Computed values

According to r2SCAN, Sc8RuPd5CuHg (space group P4/nmm) has a ρ of 7.24 g/cc, a cohesive energy of the solid of 4.70 eV atom⁻¹ and a DOS at EF of 0.547 per eV per atom. At the r2SCAN level, BaPtSi (space group I41md) shows a ρ of 7.98 g/cc, an energy relative to competing phases of 235 meV atom⁻¹, a cohesive energy of the solid of 4.97 eV atom⁻¹ and a DOS at EF of 0.38 per eV per atom. At the r2SCAN level, Al8CO4N4 (space group P1) shows a ρ of 3.04 g/cc, an energy relative to competing phases of 10 meV atom⁻¹ and a cohesive energy of the solid of 6.03 eV atom⁻¹. At the r2SCAN level, MgTiGe3O9 (space group P-1) shows a ρ of 5.28 g/cc, an energy relative to competing phases of 39 meV atom⁻¹ and a cohesive energy of the solid of 5.41 eV atom⁻¹.